- CuMnTeO6 (P4_2nm, no. 102): HSE06 hybrid DFT volume 10.3 Å³/atom